1. (10-10)-oriented hexagonal Pt2Si surface (P-62m, no. 189), thickness t = 22.5 Å: DFT (PBEsol) work function φ 5.2 eV; vs experimental value: Pt2Si (I4/mmm): work function 5.6 eV (approximate mid-value of reported values)
2. (010)-oriented orthorhombic TaNbWC3 surface (Imm2, no. 44), thickness t = 8.9 Å: RPBE work function φ 3.7 eV
3. (010)-oriented orthorhombic WMoSi4 surface (Cmmm, no. 65), thickness t = 11.8 Å: DFT (PBE) work function φ 4.5 eV
4. Al4TeSeO2, atomically thin sheet: DFT (PBEsol) (remark: doubtful) work function φ 3.8 eV
5. (110)-oriented B2 CoFe surface (Pm-3m, no. 221), thickness t = 4.0 Å: DFT-LDA work function φ 4.0 eV
6. TiO2, (110)-cut slab, ~13 Å thick, outermost O replaced by Se: DFT-LDA work function φ 5.7 eV
7. (11-20)-oriented trigonal SrGa2H2 surface (P-3m1, no. 164), thickness t = 8.9 Å: PBE+rVV10L work function φ 3.7 eV
8. CrMnB8 (C2/m), (100) surface, 10.8 Å film: BLYP work function φ 5.0 eV